First-principles data

titanium zirconium antimonide TiZrSb (space group No. 107)
functional: vdW-DF3-opt2
near-Fermi-level density of states (DOS, window half-width ≈ 0.2 eV): 1.027 states/eV per atom
mean magnitude of the group velocity on the Fermi surface: 2.427 10⁵ m/s

intermetallic HfAgInSn (space group No. 47)
functional: WC
near-Fermi-level density of states (DOS, window half-width ≈ 0.2 eV): 0.415 states/eV per atom
mean magnitude of the group velocity on the Fermi surface: 6.481 10⁵ m/s

intermetallic TaCo$_2$Ni (space group No. 123)
functional: PBEsol
net spin moment: 0.19 Bohr magnetons per atom

Sr$_2$OPo (space group No. 129)
functional: PET-MAD-S 1.6 (machine-learned potential)
remark: without LO-TO splitting
highest phonon wavenumber at q = 0 (without LO–TO splitting): 392 cm⁻¹

intermetallic MgZrPdAg (space group No. 216)
functional: EAM (force field)
remark: without LO-TO splitting
highest phonon wavenumber at q = 0 (without LO–TO splitting): 288 cm⁻¹

francium iridium fluoride FrIrF$_6$ (space group No. 148)
functional: PBEsol
transverse elastic wave velocity in the polycrystal: 0.883 km/s
elastic-constant Debye temperature T$_D$: 109.9 K

PtS (space group P42/mmc), +2% uniaxial strain along [100], other dimensions held
functional: evGW0@r2SCAN
theoretical VBM–CBM gap: 1.35 eV
experiment: unstrained PtS (P42/mmc): optical gap = 0.8 eV (298 K)

Zr$_2$V$_2$CN (space group No. 10)
functional: PBEsol
E$_f$: -0.87 eV atom⁻¹